DFT results

LiCr2SbO6 (R3) by r2SCAN+U -> minimum splitting between the top two valence bands near the VBM 0.04 eV, mh* along the lightest direction 4.49 mₑ, maximum eigenvalue of the hole effective-mass tensor 10.79 mₑ, energy separation between the highest and second-highest valence bands at the VBM k-point 0.21 eV
rock salt CsF (Fm-3m) by r2SCAN -> total (electronic + ionic) dielectric constant 8 [observed: static permittivity = 7.77 (NaCl structure, 200 K)]